CuNbO3 [C2/m] by r2SCAN => net magnetic moment μ 0.00 Bohr magnetons per atom
LuZnGaO4 [P2/m] by HSE06 => net magnetic moment μ 0.00 Bohr magnetons per atom
wurtzite zinc monosulfide by r2SCANh => net magnetic moment μ 0.00 Bohr magnetons per atom
Lu17Al15O48 [R-3] by r2SCAN => net magnetic moment μ 0.00 Bohr magnetons per atom
AgSb2O6 [C2/c] by r2SCAN => net magnetic moment μ 0.00 Bohr magnetons per atom
Y2ScSi2 [P4/mbm] by r2SCAN => net magnetic moment μ 0.12 Bohr magnetons per atom
MgTc2O8 [P-3m1] by r2SCAN => net magnetic moment μ 0.00 Bohr magnetons per atom
Ta7B2C6 [P-3m1] by revTPSS => net magnetic moment μ 0.00 Bohr magnetons per atom
PtSnGe [F-43m] by r2SCAN => net magnetic moment μ 0.00 Bohr magnetons per atom
beta-sodium tetrahydridoborate [P4_2/nmc] by r2SCAN+rVV10 => net magnetic moment μ 0.00 Bohr magnetons per atom
Gd3Al4Si2O4N7 [P4bm] by r2SCAN+rVV10 (remark: the magnetic order is undecided) => net magnetic moment μ 0.00 Bohr magnetons per atom
Mg3HgS2Cl4 [C2/m] by r2SCAN => net magnetic moment μ 0.00 Bohr magnetons per atom